Task: estimate the RPBE//rev-vdW-DF2 result for CH3CH(CH2)NC(CH3)O* dissociation to CH3CH(CH)NC(CH3)O* + H* at the (0001) surface of cobalt (remark: not checked against measurements).
Answer: ΔrE for separately adsorbed species -0.08 eV

Q: What does optB88-vdW//rev-vdW-DF2 give for the dissociation of adsorbed TiF2 into adsorbed TiF and adsorbed F on the Si-terminated (021) surface of C49-TiSi2 (indexed with a < c < b) (remark: this method puts whole depositions too far uphill; the surface itself rearranges)?
A: The ΔrE for separately adsorbed species is 0.07 eV.

Q: What does rev-vdW-DF2 give for the reaction AlH(CH3)2Cl* + NiCl* → Al(CH3)2Cl* + NiHCl* on Al/Ni-terminated NiAl(110) (remark: this method puts whole depositions too far uphill)?
A: The ΔrE for separately adsorbed species is -0.82 eV.

Q: What does ωB97M-V//r2SCAN+rVV10 give for the reaction O-H* + Hf(NMe2)4 → O-Hf(NMe2)3* + HNMe2 (Hf(NMe2)4 = tetrakis(dimethylamido)hafnium) at a full inhibitor layer of butyltrihydroxysilane (bound by Si(nBu)(OH)3 + H* → SiC4H11O2* + H2O; 2.8 per nm²), less one molecule per cell, on amorphous SiO2 with 4.1 OH per nm² (1.45 nm² cell) (remark: not checked against measurements; one patch of a glass that a learned potential made; the slab has a lower form)?
A: The reaction energy from the separated reactants to the adsorbed products is -2.94 eV and the reaction energy including product desorption, relative to the separated reactants is -2.05 eV.

Task: estimate the RPBE//rev-vdW-DF2 result for the reaction Rh(C2H4)Cl2* → RhCl2* + C2H4* on Rh(111) (remark: this method puts whole depositions too far uphill).
Answer: ΔrE for separately adsorbed species 0.12 eV

Q: What does optB88-vdW//rev-vdW-DF2 give for the reaction SiH2Cl2* → SiH2Cl* + Cl* on Si-terminated Mo5Si3(110) (remark: not checked against measurements)?
A: The ΔrE for separately adsorbed species is -0.99 eV.

Task: estimate the rev-vdW-DF2 result for the reaction TiBr4* + Al* → TiBr3* + AlBr* on Al-terminated γ-TiAl(110) (remark: this method puts whole depositions too far uphill).
Answer: ΔrE for separately adsorbed species -0.52 eV

Q: What does r2SCAN+rVV10//rev-vdW-DF2 give for MoO(OH)I2* → MoOI2* + OH* on Mo(111) (remark: this method puts whole depositions too far uphill; a bond is so stretched that an adsorbate may be little more than its pieces)?
A: The ΔrE for separately adsorbed species is 0.11 eV.